Simulation summary

Q: What does optB88-vdW//rev-vdW-DF2 give for the reaction ZrCpCl3(g) + 7/6 Si3H8(g) → ZrSi2(s) + CpH(g) + 3/2 SiCl2(g) + 25/6 H2(g) (remark: this method missed its lab check, putting depositions too far uphill)?
A: The reaction energy (electronic) is 3.10 eV, the ΔG_rxn (200 °C, each gas at 1 bar) is 0.49 eV, the ΔG_rxn (300 °C, each gas at 1 bar) is -0.01 eV and the ΔG_rxn (400 °C, each gas at 1 bar) is -0.50 eV.